## ordered In₀.₅Ga₀.₅Te, sheet, 2L, θ = 180°, Te atop Te
PBEsol+D3(BJ) results
remark: doubtful
VBM depth below vacuum: 4.95 eV

## Bi₂Se₃ (bismuth(III) selenide), sheet, parallel-stacked bilayer, Se on top of Se
PBE+D4 results
VBM depth below vacuum: 5.70 eV